Computed values

Task: estimate the r²SCAN result for an O atom (bonded to 2 In and 1 Ga; 2.94 Å from the defect) at an O vacancy holding one H (charge +1; as H on metal; the missing O was bonded to 1 In, 1 Ga and 1 Zn; nearest metals In at 2.1 Å, Zn at 2.4 Å, Ga at 3.3 Å, In at 3.5 Å and Zn at 3.7 Å) in InGaZnO4 in a low-density amorphous state at 5.24 g/cm³ (remark: such values missed their lab check; a learned potential made the glass; includes a lasting rearrangement of the glass).
Answer: ¹⁷O quadrupole coupling C_Q (eQV_zz/h) 5.38 MHz and asymmetry parameter η of the electric field gradient tensor 0.72